| Crystal | Symmetry | Case | Method | Remark | Result |
|---|---|---|---|---|---|
| wurtzite AlN | P6<sub>3</sub>mc, hexagonal | substitutional Ge on the Al site neighboring a vacancy on the N sublattice, net spin moment: 0 μB for charge +2, 1 μB for charge +1 | HISS | this method missed its lab check | trap level E<sub>t</sub> − E<sub>v</sub> (2+/1+) 3.59 eV; trap depth E<sub>c</sub> − E<sub>t</sub> (2+/1+) 3.03 eV |
| zincblende GaAs | F-43m, cubic | substitutional O on the As site neighboring a H interstitial, spin magnetic moments of 1 and 0 μB in charge states +1 and 0, respectively, metastable in charge state 0 | r²SCAN | one charge is never the lowest (negative U); it has rearranged away from the named sites; this method missed its lab check | trap level E<sub>t</sub> − E<sub>v</sub> (1+/0) 0.28 eV; donor ionization energy (1+/0) 0.68 eV |